First-principles data

Task: estimate the r2SCAN result for the (001) surface of Ti3Si [No. 86] (Ti (out of TiSi) termination above Si (out of TiSi) and Ti).
Answer: E_vac − EF 4.06 eV

Q: What does r2SCAN with HSE06 band edges give for the Fe vacancy in marcasite-type FeSe2 (remark: further charges may be stable)?
A: The ε(0/1+) − Ev is 0.41 eV, the Ec − ε(0/1+) is 1.18 eV, the ε(1−/0) − Ev is 0.74 eV, the Ec − ε(1−/0) is 0.85 eV, the ε(2−/1−) − Ev is 0.86 eV and the Ec − ε(2−/1−) is 0.73 eV.